Calculated properties

Sc2CS (P63/mmc) by DFT (r2SCAN) => mass density 3.62 g/cm³, decomposition energy (negative if stable) 7 meV atom⁻¹, cohesive energy of the solid 6.20 eV atom⁻¹, electronic DOS g(EF) 0.02 per eV per atom
CrIn3O6 (R-3) by DFT (r2SCAN) => shear modulus 72 GPa, Young's modulus 190 GPa
WSi (P4/nmm) by G₀W₀@r²SCAN => G0W0 electron lifetime at 2 eV 14.1 fs, λ_IMFP of electrons at an energy of 2 eV (G0W0) 7.3 nm, λ_IMFP of electrons at an energy of 5 eV (G0W0) 2.2 nm, G0W0 hole lifetime at 2 eV 17.7 fs, G0W0 hole inelastic mean free path at 2 eV 6.7 nm
α-PbO2-type SnO2 (Pbcn) by DFT (r2SCAN) => E_form -1.85 eV atom⁻¹ [experiment: SnO2 (rutile, P42/mnm): formation enthalpy = -138.8 kcal/mol]
Ag2ZnIn2S5 (Cm) by r²SCAN+rVV10 => mass density 4.82 g/cm³, decomposition energy (negative if stable) 19 meV atom⁻¹, cohesive energy of the solid 3.49 eV atom⁻¹
BaLa4Ag5 (P4/mmm) by isotropic Eliashberg theory in r²SCAN => Tc (isotropic Migdal–Eliashberg) 1.3 K
GaCo4CuSe8 (F-43m) by DFT (r2SCAN) => shear modulus 51 GPa, Young's modulus 130 GPa
SnIn2ZnO6 (R3) by DD-RSH-CAM with spin-orbit coupling => offset of the lowest direct gap above the band gap calculated with DD-RSH-CAM 0.01 eV